{"compound": "alpha-Ta₂C", "space_group": "P3̄m1", "system": "-1.5% biaxial strain in the (11-20) plane", "method": "DFT-r2SCAN", "strain perpendicular to the (112̄0) plane [%]": 1.006}
{"compound": "trigonal MgHfN₂", "space_group": "P3m1", "system": "-1% biaxial strain in the (11-20) plane", "method": "DFT-HSE06", "strain perpendicular to the (112̄0) plane [%]": 0.581}
{"compound": "rhombohedral Ti₂NbCo₆Ni₃", "space_group": "R3m", "system": "-1% biaxial strain in the (11-20) plane", "method": "DFT-r2SCAN", "strain perpendicular to the (112̄0) plane [%]": 0.808}
{"compound": "rhombohedral Al₄N₂PAs", "space_group": "R3m", "system": "+1.2% biaxial strain in the (11-20) plane", "method": "DFT-r2SCAN", "strain perpendicular to the (112̄0) plane [%]": -0.749}
{"compound": "trigonal Pb₅SnSe₆", "space_group": "P3̄m1", "system": "+2% biaxial strain in the (11-20) plane", "method": "DFT-HSE06", "strain perpendicular to the (112̄0) plane [%]": -1.385}
{"compound": "rhombohedral Eu₃HgSTe₃", "space_group": "R3m", "system": "+2% biaxial strain in the (11-20) plane", "method": "DFT-PBEsol", "strain perpendicular to the (112̄0) plane [%]": -1.794}
{"compound": "Nb2C", "space_group": "P-3m1", "system": "+2% biaxial strain in the (11-20) plane", "method": "DFT-r2SCAN", "strain perpendicular to the (112̄0) plane [%]": -1.212}
{"compound": "rhombohedral ZrTiPd₂Si₂", "space_group": "R3m", "system": "+0.8% biaxial strain in the (11-20) plane", "method": "DFT-HSE06", "strain perpendicular to the (112̄0) plane [%]": -0.663}